Calculated properties

rhombohedral Ti2ZrHfN4 (#166), neutral vacant nitrogen site (next to 3 Ti and 3 Zr), 32-atom cell
functional: DFT (r2SCAN)
average outward relaxation of the first-neighbor shell around the defect: 0.067 angstrom
maximum displacement of a host atom from its unrelaxed position: 0.101 angstrom

trigonal AlMoTiN (#164), neutral aluminum on the titanium site, 32-atom cell
functional: DFT (r2SCAN)
average outward relaxation of the first-neighbor shell around the defect: -0.033 angstrom
maximum displacement of a host atom from its unrelaxed position: 0.034 angstrom

orthorhombic AlIn2P3 (#20), neutral vacant aluminum site, 24-atom cell
functional: DFT (r2SCAN)
average outward relaxation of the first-neighbor shell around the defect: -0.074 angstrom
maximum displacement of a host atom from its unrelaxed position: 0.121 angstrom

orthorhombic Ga4SrBaO8 (#44), neutral vacant oxygen site (site 1 of 3), 28-atom cell
functional: DFT (r2SCAN)
average outward relaxation of the first-neighbor shell around the defect: -0.224 angstrom
maximum displacement of a host atom from its unrelaxed position: 0.338 angstrom

triclinic V2AlTiC4 (#2), neutral vacant vanadium site, 32-atom cell
functional: DFT (r2SCAN)
average outward relaxation of the first-neighbor shell around the defect: 0.076 angstrom
maximum displacement of a host atom from its unrelaxed position: 0.115 angstrom

rhombohedral Sr2SbBr (#166), neutral vacant bromine site, 28-atom cell
functional: DFT (r2SCAN)
average outward relaxation of the first-neighbor shell around the defect: 0.026 angstrom
maximum displacement of a host atom from its unrelaxed position: 0.068 angstrom

tetragonal AuPd4Ca5 (#123), neutral vacant calcium site (site 2 of 3), 40-atom cell
functional: DFT (r2SCAN)
average outward relaxation of the first-neighbor shell around the defect: 0.239 angstrom
maximum displacement of a host atom from its unrelaxed position: 1.190 angstrom

trigonal Ge5Si5C2 (#156), neutral vacant silicon site (next to 4 Si), 36-atom cell
functional: DFT (r2SCAN)
average outward relaxation of the first-neighbor shell around the defect: -0.486 angstrom
maximum displacement of a host atom from its unrelaxed position: 0.504 angstrom

monoclinic Cu6Pd6Ca (#12), neutral vacant palladium site (site 2 of 3), 26-atom cell
functional: DFT (r2SCAN)
average outward relaxation of the first-neighbor shell around the defect: -0.033 angstrom
maximum displacement of a host atom from its unrelaxed position: 0.092 angstrom

hexagonal GaScMg (#194), neutral gallium on the scandium site, 36-atom cell
functional: DFT (r2SCAN)
average outward relaxation of the first-neighbor shell around the defect: -0.073 angstrom
maximum displacement of a host atom from its unrelaxed position: 0.118 angstrom

trigonal RuSc6P2 (#157), neutral vacant scandium site (12-fold site), 27-atom cell
functional: DFT (r2SCAN)
average outward relaxation of the first-neighbor shell around the defect: -0.079 angstrom
maximum displacement of a host atom from its unrelaxed position: 0.453 angstrom

monoclinic PtSn2TiSe8 (#10), neutral vacant selenium site (next to 1 Sn and 2 Ti), 24-atom cell
functional: r2SCAN+rVV10
average outward relaxation of the first-neighbor shell around the defect: 0.179 angstrom
maximum displacement of a host atom from its unrelaxed position: 0.435 angstrom

tetragonal Ga6RhSr (#123), neutral vacant gallium site (5-fold site), 32-atom cell
functional: DFT (r2SCAN)
average outward relaxation of the first-neighbor shell around the defect: -0.062 angstrom
maximum displacement of a host atom from its unrelaxed position: 0.083 angstrom

trigonal KRb2At3 (#164), neutral vacant astatine site (next to 3 K and 3 Rb), 24-atom cell
functional: DFT (r2SCAN)
average outward relaxation of the first-neighbor shell around the defect: -0.018 angstrom
maximum displacement of a host atom from its unrelaxed position: 0.036 angstrom

tetragonal Al2ZnCuY (#107), neutral vacant zinc site, 25-atom cell
functional: DFT (r2SCAN)
average outward relaxation of the first-neighbor shell around the defect: -0.094 angstrom
maximum displacement of a host atom from its unrelaxed position: 0.134 angstrom

monoclinic Co9ZrHf2 (#12), neutral vacant hafnium site, 36-atom cell
functional: DFT (PBEsol)
average outward relaxation of the first-neighbor shell around the defect: -0.033 angstrom
maximum displacement of a host atom from its unrelaxed position: 0.268 angstrom